Simulation summary

formula  symmetry  case  method  absorption coefficient at 589 nm [per μm]  limiting solar efficiency of a film 500 nm thick [%]  electronic permittivity by independent particles
Sr₃Ga₂P₄  C2/c  gap: HSE06, wavelength: 589, thickness: 500  r2SCAN+rVV10 with independent particles and HSE06's gap  0.45  15.5  8.24
Sr₂PI₂  C2/m  gap: HSE06, wavelength: 589, thickness: 500  r2SCAN with independent particles and HSE06's gap  1.64  18.6  4.84